compound & symmetry & case & method & remark & result \\
\hline
4H-Ge & P63/mmc & +4.5% shear strain between [0001] and [11-20] & Tersoff (force field) & - & energy difference ΔE with respect to the unstrained lattice 7.596 meV/atom; shear stress component 2.367 GPa \\
Nb$_4$O$_5$ & P4$_2$/nmc & +2.4% biaxial strain parallel to (100) & PET-MAD-S 1.6 (machine-learned potential) & - & energy difference ΔE with respect to the unstrained lattice 16.13 meV/atom; average in-plane stress (tensile positive) 8.886 GPa \\
ordered Cs$_2$KSb$_{0.5}$P$_{0.5}$ & P-6m2 & ε_[0001] = +2%, uniaxial & PBEsol & - & energy difference ΔE with respect to the unstrained lattice 1.007 meV/atom; σ (uniaxial, tension positive) 0.359 GPa \\
ZnSe & P42/mnm & -0.75% biaxial strain in the (100) plane & MACE-MPA-0 (machine-learned potential) & - & energy difference ΔE with respect to the unstrained lattice 0.381 meV/atom; average in-plane stress (tensile positive) -0.324 GPa \\
ordered Sn$_{0.5}$Si$_{2.5}$C & Pmm2 & shear strain of +3.6% between the [010] and [100] directions & PET-OMAD-S (machine-learned potential) & - & energy difference ΔE with respect to the unstrained lattice 4.412 meV/atom; shear stress component 2.607 GPa \\
Sr$_2$ZrPt$_3$Sb$_4$ & P-4m2 & +2.4% equibiaxial strain in (001), other strain components zero & PBEsol & doubtful & energy difference ΔE with respect to the unstrained lattice 15.58 meV/atom \\
ordered Sn$_{0.6}$Si$_{0.4}$ & R-3m & -2% biaxial strain parallel to (0001) & GFN1-xTB (tight binding) & - & energy difference ΔE with respect to the unstrained lattice 6.178 meV/atom; average in-plane stress (tensile positive) -1.731 GPa \\
K$_4$HgP$_2$ & R-3m & -0.5% biaxial strain parallel to (11-20) & CHGNet 0.3.0 (machine-learned potential) & - & energy difference ΔE with respect to the unstrained lattice 0.121 meV/atom; average in-plane stress (tensile positive) -0.113 GPa \\
ZrPt$_2$S$_6$ & C2/m & ε_[010] = -0.5%, uniaxial & r²SCAN+D3(BJ) & - & energy difference ΔE with respect to the unstrained lattice 0.273 meV/atom; σ (uniaxial, tension positive) -0.833 GPa \\
V$_{11}$Co & Immm & ε_[001] = -2.4%, uniaxial & MEAM (force field) & - & energy difference ΔE with respect to the unstrained lattice 3.430 meV/atom; σ (uniaxial, tension positive) -3.372 GPa \\
Cd4SeTeS2 & Amm2 & +1.6% biaxial strain in the (100) plane & PBEsol & - & energy difference ΔE with respect to the unstrained lattice 3.349 meV/atom; average in-plane stress (tensile positive) 1.309 GPa \\
C$_{18}$H$_{10}$Cl$_2$O$_2$S$_2$ & P-1 & ε_[100] = -0.75%, uniaxial & PET-OMAD-S+D3(BJ) (machine-learned potential) & - & energy difference ΔE with respect to the unstrained lattice 0.035 meV/atom; σ (uniaxial, tension positive) -0.082 GPa \\
La$_2$Sn$_2$O$_7$ & Fd-3m & shear strain of +1.5% between the [001] and [110] directions & PET-OMat-S+D3(BJ) (machine-learned potential) & - & energy difference ΔE with respect to the unstrained lattice 0.817 meV/atom; shear stress component 1.243 GPa \\
CoIrPt4Al8 & C2/m & -2.4% biaxial strain in the (010) plane, other dimensions held & PET-OMAD-S (machine-learned potential) & - & energy difference ΔE with respect to the unstrained lattice 22.32 meV/atom; average in-plane stress (tensile positive) -10.69 GPa \\
MgZnSn2P4O16 & C2/m & -1.5% biaxial strain in the (001) plane & MACE-MPA-0 (machine-learned potential) & - & energy difference ΔE with respect to the unstrained lattice 4.318 meV/atom; average in-plane stress (tensile positive) -3.889 GPa \\
BaZnO$_2$ & P3$_1$21 & +2% uniaxial deformation along [0001], cell otherwise fixed & MACE-MPA-0 (machine-learned potential) & - & energy difference ΔE with respect to the unstrained lattice 2.393 meV/atom; σ (uniaxial, tension positive) 2.130 GPa \\